Relaxed structures from a DFT study of N on O's site near the interface of amorphous Al2O3 on amorphous InGa3Zn2O8

They can include metastable forms and reference structures, such as a clean host or a free molecule. Learned potentials proposed many of the starting structures, and made any amorphous part.

A periodic cell (Al52Ga30In10NO157Zn20, charge +1, net moment 2 μB), relaxed in r2SCAN:
270
Lattice="11 0 0 0 11 0 0 0 25.3497" pbc="T T T"
Ga 8.372 3.911 0.213
O 7.884 9.386 0.219
O 0.287 9.915 0.286
In 2.497 3.905 0.458
Zn 7.61 0.35 0.738
Zn 3.586 0.687 0.693
O 5.594 7.183 0.71
Ga 9.593 9.094 0.948
Ga 5.533 5.225 0.962
Ga 3.433 7.341 1.01
O 8.967 5.47 1.125
O 5.765 3.19 1.199
O 3.677 5.468 1.165
O 1.518 7.739 1.204
In 10.998 6.192 1.266
O 8.967 2.823 1.593
O 2.974 2.288 1.685
Zn 10.914 2.862 1.718
O 3.297 10.091 1.709
O 0.353 0.984 1.774
Zn 1.441 9.735 1.92
O 9.001 10.563 2.135
O 6.288 0.35 2.168
O 0.804 4.454 2.316
O 9.88 7.799 2.34
Ga 6.041 2.09 2.607
Zn 8.313 6.407 2.748
O 6.029 5.509 2.783
O 3.945 7.82 2.773
O 7.266 8.013 3.037
Ga 10.295 0.37 3.197
Zn 8.69 3.676 3.269
Ga 5.641 7.29 3.311
Ga 3.861 9.855 3.433
Ga 2.834 2.008 3.472
In 7.308 10.019 3.471
O 0.398 9.835 3.627
O 0.972 6.716 3.846
O 7.289 2.442 3.927
O 4.661 2.536 3.857
Zn 4.8 4.571 3.895
Ga 10.735 8.068 3.972
O 2.866 0.33 4.116
Ga 1.29 4.815 4.074
O 10.032 1.896 4.266
O 8.746 5.252 4.279
Zn 2.817 7.133 4.312
O 5.439 9.766 4.365
O 1.766 2.954 4.585
O 3.135 5.215 4.653
O 8.731 10.695 4.894
O 2.986 8.903 5.032
O 5.214 7.223 5.143
Ga 8.345 1.539 5.203
Zn 1.643 10.332 5.17
Ga 5.539 2.449 5.543
O 5.953 4.262 5.595
O 10.082 8.003 5.656
O 0.562 4.734 5.828
Zn 10.736 2.938 5.868
Ga 4.668 8.855 5.947
O 6.701 1.137 6.097
In 7.858 5.021 6.197
Zn 4.848 5.845 6.373
O 8.784 2.899 6.477
In 2.471 3.859 6.527
Zn 10.814 6.354 6.638
O 4.09 2.444 6.705
In 9.196 9.593 6.686
O 0.642 10.276 6.761
O 4.611 10.445 6.96
O 7.165 9.161 7.192
O 0.986 2.486 7.441
Ga 6.383 10.81 7.398
O 9.23 5.769 7.487
O 6.361 6.016 7.616
O 1.357 7.081 7.593
O 3.684 5.095 7.707
O 4.261 8.06 7.755
Zn 1.489 0.617 7.852
Ga 0.922 8.783 7.912
O 8.877 0.285 8.033
Ga 4.486 1.934 8.414
In 8.082 2.25 8.453
O 10.149 8.948 8.544
Ga 3.918 9.793 8.633
O 6.174 1.201 8.678
Zn 2.987 6.709 8.681
In 6.235 7.829 8.739
O 3.222 0.71 8.834
Ga 5.508 4.842 8.92
O 7.182 4.024 9.104
O 2.115 9.499 9.078
Ga 0.409 2.755 9.227
Zn 8.845 5.159 9.258
O 9.683 3.243 9.504
O 4.551 3.314 9.626
O 5.567 9.732 9.573
O 0.318 0.864 9.654
Ga 9.662 10.927 9.728
O 1.666 4.002 9.78
O 4.884 6.315 9.904
Ga 9.526 7.929 9.949
O 7.821 7.279 9.97
O 10.186 6.284 10.33
Zn 2.205 0.109 10.481
Zn 6.318 0.299 10.533
O 8.263 1.001 10.533
O 2.327 6.925 10.734
Ga 3.143 3.379 10.792
O 9.782 9.497 11.014
In 0.842 5.438 11.159
N 2.327 1.815 11.433
O 3.219 9.762 11.439
In 9.146 2.603 11.622
Zn 7.719 6.31 11.714
Ga 4.277 6.442 11.673
O 10.948 3.611 11.929
O 5.298 1.04 12.032
O 3.524 4.708 12.024
Ga 2.219 8.359 11.964
O 8.203 4.497 12.136
O 5.961 6.931 12.352
Ga 9.811 9.107 12.837
O 10.329 1.134 12.871
Ga 1.155 1.477 12.879
Zn 4.158 10.616 12.888
O 8.386 7.908 12.964
O 0.609 8.334 12.988
O 3.46 7.494 13.08
Ga 6.142 1.945 13.346
O 0.706 5.627 13.302
O 2.098 0.02 13.519
Ga 6.612 8.23 13.494
O 8.004 2.145 13.584
Al 0.049 4.048 13.639
O 5.971 3.737 13.674
O 6.138 10.023 13.734
Al 7.825 4.11 13.816
Zn 4.089 4.212 13.754
O 1.244 2.845 14.096
Al 0.735 7.056 14.265
O 9.675 10.043 14.418
Ga 9.437 0.986 14.567
O 9.555 4.053 14.59
O 7.5 5.614 14.794
Al 3.738 7.507 14.891
O 5.462 1.4 15.063
O 4.2 5.72 15.065
O 5.788 7.618 15.11
O 3.419 9.341 15.111
Al 2.028 10.486 15.165
O 2.076 6.818 15.338
O 10.337 7.288 15.282
Al 6.389 10.881 15.279
O 3.275 3.453 15.497
Al 5.886 5.793 15.633
Al 8.788 6.495 15.708
O 8.004 0.394 15.839
O 10.527 1.908 15.923
Al 1.444 2.524 15.855
Al 2.549 5.138 15.9
Al 9.965 9 15.887
O 0.686 9.658 16.038
O 2.289 0.972 16.055
Al 4.786 2.728 16.142
O 8.305 8.223 16.097
O 0.852 4.29 16.183
Al 9.869 3.595 16.392
O 5.843 4.134 16.488
O 5.777 9.825 16.529
Al 6.638 8.229 16.737
Al 4.111 9.393 16.767
O 8.15 2.884 16.935
O 9.045 5.21 16.939
O 4.088 7.675 16.997
O 6.733 6.385 17.189
Al 8.03 1.213 17.433
Al 7.372 4.428 17.36
O 4.375 1.951 17.633
O 2.692 5.321 17.646
O 2.924 10.209 17.653
O 1.599 2.526 17.821
Al 1.172 9.63 17.777
Al 2.744 1.043 17.918
Al 2.94 7 18.137
O 10.259 9.102 18.134
O 10.357 3.471 18.241
Al 1.231 4.337 18.221
O 6.614 0.634 18.326
O 1.464 7.96 18.251
O 9.421 0.804 18.462
O 6.944 8.553 18.467
O 0.945 0.198 18.614
Al 10.981 1.806 18.558
O 0.192 5.732 18.667
Al 7.326 6.844 18.939
Al 10.807 7.439 18.9
Al 9.528 5.031 19.002
O 7.594 4.781 19.088
Al 5.21 1.581 19.181
O 9.078 6.866 19.157
Al 6.463 10.078 19.376
Al 9.53 10.254 19.352
O 4.808 9.362 19.646
O 3.472 0.969 19.656
O 3.562 6.835 19.756
O 1.941 4.228 20.015
O 6.027 2.917 20.128
O 6.037 6.444 20.09
O 8.036 10.105 20.245
O 0.509 1.889 20.286
Al 1.062 0.149 20.49
Al 6.199 4.705 20.522
O 5.756 0.465 20.609
Al 4.987 7.839 20.642
O 2.223 9.771 20.607
O 9.819 4.641 20.736
Al 3.014 5.473 20.689
O 0.265 7.503 20.703
Al 3.91 10.532 20.671
O 10.54 10.258 20.778
Al 1.406 3.031 21.22
O 4.401 4.608 21.363
Al 6.603 1.805 21.486
Al 0.062 5.714 21.593
Al 1.877 8.264 21.594
O 6.328 8.575 21.616
O 1.8 6.337 21.727
O 3.682 8.175 21.918
Al 7.679 9.564 21.904
O 8.292 2.305 21.965
O 7.225 4.868 22.035
Al 8.842 4.103 22.14
O 2.769 2.434 22.234
O 1.083 0.396 22.285
O 0.606 4.054 22.404
O 3.997 10.926 22.493
Al 10.697 10.189 22.621
Al 4.185 3.413 22.669
O 9.176 9.061 22.727
O 7.154 0.092 22.849
O 5.68 2.481 22.841
O 9.877 6.081 22.805
Al 2.561 0.825 23.053
O 0.908 8.842 23.051
O 5.056 6.352 23.419
Al 8.49 1.322 23.468
Al 6.643 5.773 23.461
Al 4.308 7.891 23.517
Al 9.311 7.494 23.593
Al 5.44 10.795 23.559
O 10.006 0.473 23.876
O 9.323 3.76 23.897
Al 0.088 3.986 24.071
O 7.637 7.122 24.056
O 5.459 9.136 24.167
O 4.076 3.505 24.427
O 2.95 7.998 24.632
O 2.146 0.572 24.707
Al 5.737 2.606 24.771
O 6.699 4.577 24.827
Al 1.131 8.405 24.812
O 5.144 0.882 24.901
O 7.568 1.919 24.86
O 0.97 5.187 24.993
O 10.345 7.726 25.012
O 0.534 2.609 25.085
Al 6.661 8.211 25.106
Al 0.443 0.768 25.256

A periodic cell (Al52Ga30In10NO157Zn20, charge -1), relaxed in r2SCAN:
270
Lattice="11 0 0 0 11 0 0 0 25.3497" pbc="T T T"
Ga 8.364 3.898 0.23
O 7.867 9.368 0.225
O 0.284 9.898 0.278
In 2.51 3.894 0.435
Zn 7.578 0.33 0.711
Zn 3.603 0.674 0.686
O 5.614 7.186 0.743
Ga 9.585 9.081 0.928
Ga 5.539 5.231 0.967
Ga 3.423 7.332 1.015
O 5.778 3.188 1.207
O 3.68 5.461 1.155
O 8.94 5.46 1.153
O 1.504 7.719 1.201
In 10.974 6.181 1.253
O 8.977 2.815 1.611
O 2.982 2.285 1.681
Zn 10.924 2.855 1.706
O 3.286 10.093 1.722
O 0.349 0.972 1.77
Zn 1.432 9.714 1.905
O 8.984 10.55 2.124
O 6.274 0.348 2.164
O 0.776 4.458 2.327
O 9.86 7.788 2.327
Ga 6.034 2.088 2.617
O 6 5.504 2.805
Zn 8.292 6.387 2.771
O 3.917 7.809 2.785
O 7.257 7.988 3.104
Ga 10.273 0.366 3.181
Zn 8.704 3.649 3.293
Ga 5.614 7.287 3.335
Ga 3.833 9.847 3.449
Ga 2.82 2.007 3.467
In 7.283 10.009 3.457
O 0.374 9.822 3.603
O 7.277 2.434 3.938
O 4.647 2.523 3.866
Zn 4.775 4.56 3.912
O 0.955 6.719 3.874
Ga 10.708 8.063 3.96
O 2.844 0.332 4.12
Ga 1.269 4.809 4.078
O 10.001 1.873 4.275
O 8.719 5.227 4.303
Zn 2.799 7.136 4.354
O 5.417 9.75 4.361
O 1.748 2.947 4.578
O 3.107 5.208 4.661
O 8.687 10.682 4.885
O 2.962 8.917 5.051
Zn 1.6 10.339 5.149
Ga 8.302 1.514 5.223
O 5.152 7.22 5.165
Ga 5.498 2.428 5.57
O 5.913 4.247 5.611
O 10.007 7.977 5.624
O 0.515 4.704 5.819
Zn 10.709 2.903 5.871
Ga 4.657 8.869 5.98
O 6.658 1.116 6.116
In 7.81 4.992 6.215
Zn 4.798 5.84 6.4
O 8.756 2.869 6.496
In 2.427 3.862 6.551
Zn 10.747 6.327 6.596
O 4.053 2.465 6.724
In 9.101 9.556 6.662
O 0.489 10.292 6.663
O 4.576 10.459 6.972
O 7.067 9.124 7.134
O 0.958 2.462 7.433
O 9.185 5.753 7.489
O 1.309 7.08 7.486
Ga 6.348 10.799 7.475
O 6.308 6.002 7.636
O 3.608 5.13 7.722
Zn 1.451 0.563 7.796
O 4.206 8.074 7.803
Ga 0.827 8.769 7.782
O 8.729 0.222 8.046
Ga 4.445 1.969 8.447
In 8.046 2.246 8.483
O 10.085 8.914 8.501
O 6.134 1.243 8.699
Zn 2.889 6.732 8.693
Ga 3.855 9.83 8.656
O 3.18 0.745 8.825
In 6.187 7.824 8.752
O 2.001 9.612 8.855
Ga 5.473 4.849 8.968
O 7.154 4.031 9.118
Ga 0.392 2.76 9.226
Zn 8.815 5.144 9.268
O 9.661 3.239 9.504
O 5.58 9.782 9.503
O 0.225 0.863 9.593
O 4.491 3.354 9.642
Ga 9.594 10.905 9.718
O 1.63 4.015 9.769
Ga 9.5 7.927 9.945
O 4.891 6.337 9.953
O 7.783 7.319 9.977
Zn 1.985 0.192 10.383
O 10.109 6.265 10.352
O 8.249 1.011 10.531
Zn 6.337 0.276 10.551
O 2.173 6.979 10.619
Ga 3.068 3.326 10.84
O 9.783 9.494 11.001
In 0.812 5.45 11.152
O 3.086 9.808 11.236
N 2.477 1.734 11.54
In 9.146 2.591 11.65
Zn 7.817 6.306 11.731
Ga 4.411 6.406 11.744
O 10.945 3.614 11.942
Ga 2.232 8.371 11.89
O 3.533 4.725 12.018
O 5.412 1.01 12.055
O 8.197 4.465 12.147
Zn 3.642 0.299 12.422
O 6.068 6.925 12.407
Ga 1.129 1.53 12.815
Ga 9.867 9.105 12.845
O 10.306 1.136 12.853
O 3.493 7.505 12.988
O 8.519 7.825 12.964
O 0.646 8.324 12.968
O 0.695 5.641 13.29
Ga 6.201 1.878 13.412
Ga 6.758 8.244 13.538
O 1.938 10.976 13.51
O 8.043 2.144 13.64
O 5.983 3.687 13.69
Al 0.064 4.06 13.656
Zn 4.098 4.153 13.736
Al 7.831 4.093 13.836
O 6.626 10.033 13.793
O 1.253 2.85 14.091
Al 0.75 7.066 14.26
O 9.74 10.03 14.431
Ga 9.476 0.959 14.587
O 9.572 4.065 14.602
O 7.516 5.609 14.797
Al 3.769 7.513 14.811
O 4.228 5.717 15.015
O 5.545 1.366 15.123
O 5.797 7.621 15.097
O 3.407 9.296 15.124
Al 2.044 10.467 15.151
O 2.121 6.812 15.289
O 10.372 7.288 15.307
Al 6.513 10.851 15.316
O 3.317 3.439 15.491
Al 5.897 5.797 15.627
Al 8.817 6.492 15.712
Al 1.477 2.518 15.846
O 8.108 0.379 15.916
O 10.565 1.911 15.927
Al 2.588 5.141 15.887
Al 9.993 8.999 15.927
O 2.33 0.964 16.038
O 8.316 8.213 16.093
O 0.714 9.657 16.058
Al 4.827 2.71 16.152
O 0.897 4.292 16.16
Al 9.894 3.592 16.398
O 5.86 4.136 16.487
O 5.792 9.818 16.524
Al 6.636 8.219 16.737
Al 4.126 9.37 16.752
O 9.058 5.2 16.936
O 8.168 2.889 16.95
O 4.157 7.665 17.057
O 6.747 6.38 17.185
Al 7.387 4.435 17.363
Al 8.07 1.227 17.475
O 2.737 5.323 17.633
O 4.402 1.959 17.656
O 2.969 10.213 17.66
O 1.64 2.533 17.817
Al 1.214 9.628 17.787
Al 2.777 1.038 17.918
O 10.287 9.117 18.135
O 10.393 3.471 18.23
Al 1.268 4.359 18.22
Al 2.978 6.993 18.17
O 1.509 7.965 18.247
O 6.638 0.634 18.332
O 9.453 0.822 18.504
O 6.951 8.556 18.464
O 0.982 0.205 18.61
Al 0.021 1.813 18.558
O 0.214 5.751 18.578
Al 7.348 6.851 18.933
Al 9.568 5.067 18.963
Al 10.851 7.448 18.962
O 7.605 4.789 19.089
O 9.09 6.876 19.109
Al 5.235 1.574 19.206
Al 6.482 10.083 19.376
Al 9.554 10.251 19.359
O 3.507 0.949 19.671
O 4.838 9.365 19.675
O 3.557 6.828 19.81
O 1.955 4.266 20.039
O 6.056 2.929 20.129
O 6.059 6.459 20.095
O 8.054 10.077 20.242
O 0.555 1.893 20.279
Al 1.076 0.15 20.494
Al 6.241 4.717 20.52
O 5.821 0.481 20.628
O 2.207 9.751 20.604
O 9.88 4.71 20.688
O 0.29 7.503 20.685
Al 5.004 7.841 20.662
Al 3.882 10.489 20.683
Al 3.02 5.491 20.803
O 10.53 10.323 20.795
Al 1.398 3.058 21.224
O 4.456 4.611 21.384
Al 6.657 1.84 21.481
Al 0.143 5.833 21.541
Al 1.833 8.151 21.541
O 6.345 8.572 21.658
O 1.901 6.248 21.937
O 3.687 8.214 21.91
Al 7.7 9.569 21.906
O 8.338 2.349 21.979
O 7.275 4.888 22.035
O 2.771 2.455 22.244
Al 8.962 4.221 22.151
O 1.104 0.39 22.296
O 0.512 3.986 22.404
O 4.013 10.944 22.491
Al 10.72 10.172 22.608
Al 4.21 3.406 22.661
O 9.19 9.056 22.736
O 5.708 2.478 22.846
O 9.874 6.039 22.776
O 7.197 0.095 22.871
O 0.91 8.82 23.048
Al 2.575 0.836 23.052
Al 8.526 1.358 23.466
Al 6.653 5.767 23.453
O 5.078 6.385 23.454
Al 4.293 7.909 23.505
Al 5.467 10.802 23.54
Al 9.325 7.471 23.561
O 10.028 0.48 23.889
O 9.325 3.773 23.945
Al 0.092 3.972 24.077
O 7.657 7.106 24.059
O 5.452 9.146 24.175
O 4.094 3.492 24.425
O 2.16 0.57 24.71
O 2.959 8.012 24.654
Al 5.756 2.608 24.769
O 6.691 4.575 24.831
Al 1.132 8.385 24.792
O 5.17 0.877 24.903
O 7.585 1.924 24.869
O 0.97 5.172 25.006
O 10.341 7.701 25
O 0.555 2.602 25.097
Al 6.652 8.193 25.083
Al 0.447 0.755 25.241

A periodic cell (Al52Ga30In10NO157Zn20, charge +1), relaxed in r2SCAN:
270
Lattice="11 0 0 0 11 0 0 0 25.3497" pbc="T T T"
Ga 8.372 3.889 0.237
O 7.889 9.374 0.237
O 0.296 9.899 0.299
In 2.522 3.893 0.454
Zn 7.621 0.337 0.718
Zn 3.603 0.664 0.689
O 5.605 7.186 0.704
Ga 9.606 9.073 0.944
Ga 5.549 5.222 0.965
Ga 3.45 7.338 1.01
O 5.803 3.181 1.215
O 8.966 5.448 1.155
O 3.693 5.463 1.167
In 0 6.174 1.246
O 1.529 7.717 1.201
O 8.995 2.803 1.619
O 2.995 2.276 1.69
Zn 10.944 2.856 1.718
O 3.31 10.083 1.734
O 0.38 0.974 1.796
Zn 1.456 9.697 1.922
O 9.026 10.546 2.147
O 6.301 0.334 2.155
O 0.805 4.456 2.343
O 9.894 7.771 2.338
Ga 6.067 2.07 2.619
O 6.026 5.494 2.796
Zn 8.323 6.369 2.775
O 3.962 7.804 2.79
O 7.285 7.977 3.07
Ga 10.322 0.358 3.208
Zn 8.717 3.629 3.301
Ga 5.652 7.269 3.34
In 7.321 9.997 3.44
Ga 2.84 1.987 3.474
Ga 3.88 9.841 3.457
O 0.409 9.801 3.636
O 7.315 2.396 3.948
O 4.674 2.502 3.865
Zn 4.802 4.532 3.894
O 0.996 6.704 3.905
Ga 10.741 8.04 3.971
O 2.878 0.315 4.139
Ga 1.302 4.797 4.1
O 8.738 5.204 4.316
Zn 2.837 7.132 4.34
O 10.044 1.831 4.351
O 5.466 9.757 4.375
O 1.794 2.947 4.602
O 3.162 5.212 4.7
O 8.69 10.632 4.926
O 3.045 8.892 5.069
Ga 8.333 1.479 5.244
O 5.255 7.207 5.182
Zn 1.665 10.28 5.167
Ga 5.507 2.398 5.571
O 5.93 4.213 5.613
O 10.042 7.923 5.641
O 0.547 4.693 5.848
Zn 10.706 2.921 5.973
Ga 4.755 8.865 5.985
O 6.68 1.11 6.133
In 7.83 4.951 6.216
Zn 4.809 5.814 6.362
O 8.774 2.833 6.548
In 2.443 3.826 6.575
Zn 10.781 6.303 6.646
O 4.055 2.408 6.728
In 9.059 9.443 6.652
O 0.614 10.222 6.728
O 4.636 10.447 7.021
O 7.016 9.047 7.134
O 9.199 5.709 7.518
Ga 6.442 10.794 7.478
O 0.994 2.512 7.577
O 6.318 5.947 7.626
O 1.293 7.058 7.62
Zn 1.389 0.633 7.743
O 3.673 5.082 7.715
O 4.221 8.035 7.783
Ga 0.855 8.766 7.904
O 8.591 0.126 8.029
Ga 4.433 1.875 8.432
In 8.084 2.204 8.53
O 10.06 8.904 8.519
Ga 3.892 9.764 8.648
O 6.124 1.2 8.733
Zn 2.924 6.67 8.698
O 3.131 0.667 8.836
In 6.166 7.775 8.773
Ga 5.491 4.787 8.948
O 7.197 4 9.138
O 2.079 9.417 9.089
Zn 8.914 5.05 9.3
O 0.188 0.626 9.481
Ga 0.56 2.66 9.495
O 9.759 3.132 9.59
O 4.497 3.277 9.632
O 5.53 9.7 9.621
O 1.655 4.241 9.73
Ga 9.529 10.802 9.687
O 4.866 6.261 9.92
Ga 9.467 7.881 9.948
O 7.763 7.257 9.979
Zn 1.958 0.042 10.339
O 10.15 6.256 10.338
O 8.228 0.965 10.53
Zn 6.271 0.285 10.567
Ga 3.047 3.431 10.744
O 2.343 6.966 10.764
N 1.828 1.967 11.03
O 9.72 9.434 11.013
In 0.82 5.495 11.213
O 3.092 9.893 11.395
In 9.164 2.56 11.665
Zn 7.677 6.304 11.725
Ga 4.232 6.444 11.68
O 5.248 1.076 12.034
O 10.933 3.664 12.037
O 3.491 4.69 12.033
Ga 2.202 8.415 11.964
O 8.211 4.493 12.104
O 5.927 6.927 12.352
Ga 1.13 1.444 12.747
O 10.309 1.069 12.827
Ga 9.774 9.103 12.854
Zn 4.095 10.687 12.871
O 8.355 7.899 12.969
O 0.594 8.37 12.984
O 3.476 7.585 13.06
Ga 6.14 1.951 13.343
O 0.719 5.677 13.313
O 2.123 0.065 13.486
Ga 6.582 8.244 13.485
O 8.002 2.127 13.557
O 5.992 3.751 13.634
Zn 4.106 4.193 13.747
O 6.131 10.045 13.712
Al 0.171 4.083 13.837
Al 7.839 4.125 13.8
O 1.356 2.755 13.973
Al 0.724 7.108 14.28
O 9.665 10.037 14.436
Ga 9.439 0.969 14.555
O 9.53 4.029 14.56
O 7.495 5.638 14.763
Al 3.741 7.54 14.883
O 4.189 5.737 15.023
O 5.462 1.418 15.06
O 5.766 7.636 15.1
O 3.422 9.373 15.106
Al 2.034 10.516 15.139
O 2.084 6.869 15.32
O 10.326 7.315 15.295
Al 6.382 10.888 15.268
O 3.29 3.463 15.484
Al 5.879 5.807 15.607
Al 8.769 6.525 15.707
O 7.995 0.407 15.828
Al 1.502 2.534 15.77
O 0.83 4.311 15.785
Al 2.525 5.163 15.84
O 10.546 1.92 15.861
Al 9.965 9.02 15.944
O 2.319 0.986 16.045
O 0.702 9.686 16.013
O 8.287 8.247 16.093
Al 4.788 2.737 16.152
Al 9.836 3.587 16.354
O 5.844 4.148 16.458
O 5.767 9.835 16.516
Al 6.626 8.243 16.733
Al 4.104 9.4 16.77
O 8.142 2.89 16.925
O 9.032 5.209 16.902
O 4.072 7.679 16.997
O 6.725 6.397 17.164
Al 7.366 4.441 17.347
Al 8.017 1.22 17.425
O 2.626 5.315 17.59
O 4.38 1.979 17.651
O 1.613 2.609 17.747
O 2.94 10.235 17.66
Al 1.188 9.655 17.758
Al 2.748 1.07 17.912
Al 2.912 6.989 18.135
O 10.26 9.148 18.084
O 10.391 3.502 18.172
O 1.465 7.989 18.226
O 6.606 0.641 18.315
O 9.427 0.833 18.435
Al 1.277 4.352 18.366
Al 10.99 1.833 18.512
O 6.916 8.562 18.462
O 0.966 0.247 18.568
O 0.207 5.754 18.594
Al 9.543 5.08 18.947
Al 7.326 6.854 18.922
Al 10.827 7.464 18.947
O 7.595 4.804 19.069
O 9.076 6.893 19.07
Al 5.216 1.593 19.203
Al 9.535 10.281 19.33
Al 6.458 10.095 19.376
O 4.802 9.377 19.644
O 3.471 0.98 19.664
O 3.538 6.81 19.758
O 6.05 2.934 20.131
O 1.974 4.257 20.076
O 6.043 6.46 20.087
O 0.548 1.931 20.23
O 8.042 10.104 20.22
Al 1.071 0.181 20.466
Al 6.232 4.72 20.531
O 5.786 0.485 20.611
Al 4.978 7.845 20.622
O 2.194 9.771 20.59
O 9.869 4.721 20.67
O 0.266 7.523 20.674
Al 3.871 10.517 20.67
Al 3.028 5.512 20.82
O 10.524 10.349 20.761
Al 1.389 3.039 21.255
O 4.453 4.623 21.399
Al 6.656 1.83 21.485
Al 0.118 5.842 21.54
Al 1.814 8.182 21.537
O 6.332 8.611 21.595
O 1.874 6.274 21.913
O 3.679 8.194 21.885
Al 7.702 9.594 21.891
O 8.34 2.359 21.966
O 7.276 4.894 22.032
Al 8.962 4.22 22.147
O 1.093 0.438 22.263
O 2.771 2.465 22.264
O 0.49 3.992 22.401
O 4.002 10.94 22.483
Al 10.715 10.203 22.592
Al 4.214 3.411 22.677
O 9.188 9.071 22.715
O 7.19 0.123 22.839
O 5.707 2.474 22.847
O 9.856 6.049 22.769
O 0.911 8.855 23.041
Al 2.567 0.834 23.052
O 5.092 6.404 23.42
Al 8.54 1.383 23.464
Al 6.67 5.774 23.457
Al 4.296 7.926 23.491
Al 5.463 10.823 23.529
Al 9.33 7.49 23.558
O 10.033 0.484 23.884
O 9.327 3.761 23.944
O 7.66 7.128 24.048
Al 0.095 3.957 24.085
O 5.479 9.154 24.135
O 4.11 3.506 24.439
O 2.97 8.025 24.643
O 2.157 0.551 24.706
Al 5.76 2.603 24.778
O 6.702 4.586 24.835
Al 1.143 8.402 24.791
O 5.162 0.88 24.9
O 7.591 1.925 24.871
O 0.983 5.159 25.003
O 10.357 7.707 24.994
O 0.559 2.591 25.107
Al 6.666 8.212 25.081
Al 0.455 0.75 25.261
